Calculated properties

perovskite-phase CaTiO3 with Hf occupying 3 of the Ti sites in 8 formula units, one quasi-random cell, stress-free, space group P1, pseudocubic axes a ≤ b ≤ c
functional: PBEsol on r2SCAN+rVV10 geometries
remark: not checked against measurements
mean Born effective charge of Ca along a: 2.40 e
mean Born effective charge of Ca along b: 2.46 e
mean Born effective charge of Ca along c: 2.44 e
mean Born effective charge of Hf along a: 5.80 e
mean Born effective charge of Hf along b: 6.34 e
mean Born effective charge of Hf along c: 5.92 e

La/Ga co-doped CaTiO3 perovskite (1 La replacing Ca and 1 Ga replacing Ti per 8 f.u.), one quasi-random cell, stress-free, space group P1, pseudocubic axes a ≤ b ≤ c
functional: PBEsol on r2SCAN+rVV10 geometries
remark: not checked against measurements
mean Born effective charge of Ca along a: 2.46 e
mean Born effective charge of Ca along b: 2.53 e
mean Born effective charge of Ca along c: 2.45 e
mean Born effective charge of La along a: 4.05 e
mean Born effective charge of La along b: 3.92 e
mean Born effective charge of La along c: 4.38 e

perovskite-phase CaTiO3 with Sn occupying 6 of the Ti sites in 8 formula units, one quasi-random cell, stress-free, space group P21, pseudocubic axes a ≤ b ≤ c
functional: PBEsol on r2SCAN+rVV10 geometries
remark: not checked against measurements
mean Born effective charge of Ca along a: 2.38 e
mean Born effective charge of Ca along b: 2.49 e
mean Born effective charge of Ca along c: 2.44 e
mean Born effective charge of Sn along a: 4.18 e
mean Born effective charge of Sn along b: 4.47 e
mean Born effective charge of Sn along c: 4.47 e

Ga-substituted perovskite CaTiO3 (1 Ga_Ti + 1 H_i per 8 f.u.), lowest arrangement found, stress-free, space group P1, pseudocubic axes a ≤ b ≤ c
functional: PBEsol on r2SCAN+rVV10 geometries
remark: not checked against measurements
mean Born effective charge of Ca along a: 2.45 e
mean Born effective charge of Ca along b: 2.44 e
mean Born effective charge of Ca along c: 2.44 e
mean Born effective charge of Ti along a: 6.50 e
mean Born effective charge of Ti along b: 6.61 e
mean Born effective charge of Ti along c: 6.50 e

8-formula-unit perovskite CaTiO3 cell containing 2 H in interstitial positions and 1 vacant Ca site, lowest arrangement found, stress-free, space group P1, pseudocubic axes a ≤ b ≤ c
functional: PBEsol on r2SCAN+rVV10 geometries
remark: not checked against measurements
mean Born effective charge of Ca along a: 2.41 e
mean Born effective charge of Ca along b: 2.43 e
mean Born effective charge of Ca along c: 2.49 e
mean Born effective charge of Ti along a: 6.72 e
mean Born effective charge of Ti along b: 6.47 e
mean Born effective charge of Ti along c: 6.08 e

perovskite CaZrO3, stress-free, space group Pnma, pseudocubic axes a ≤ b ≤ c
functional: PBEsol on r2SCAN+rVV10 geometries
remark: not checked against measurements
mean Born effective charge of Ca along a: 2.35 e
mean Born effective charge of Ca along b: 2.45 e
mean Born effective charge of Ca along c: 2.45 e
mean Born effective charge of Zr along a: 5.74 e
mean Born effective charge of Zr along b: 5.85 e
mean Born effective charge of Zr along c: 5.85 e

perovskite-phase CaTiO3 with Hf occupying 1 of the Ti sites in 8 formula units, stress-free, space group P1, pseudocubic axes a ≤ b ≤ c
functional: PBEsol on r2SCAN+rVV10 geometries
remark: not checked against measurements
mean Born effective charge of Ca along a: 2.41 e
mean Born effective charge of Ca along b: 2.46 e
mean Born effective charge of Ca along c: 2.45 e
mean Born effective charge of Ti along a: 6.71 e
mean Born effective charge of Ti along b: 6.65 e
mean Born effective charge of Ti along c: 6.56 e